Formula  Symmetry  Functional  Energy of formation [eV/atom]
hexagonal PdSiO2  P6_3/mmc  DFT-r2SCAN  -1.7